Task: estimate the HISS result for a near-interfacial C_i defect in the SiO₂-on-4H-SiC(1-100) structure (1.0 Å into the amorphous SiO2 from interface 2, bonded to 1 C + 1 O at charge +2, bonded to 1 C + 1 O + 1 Si at charge -2) (remark: one site in one model; one charge is only metastable; not converged with the cell's size; the same calculation in HSE06 missed its lab check).
Answer: trap energy E_T − E_V for the -1/-2 transition, with E_V of 4H-SiC 4.68 eV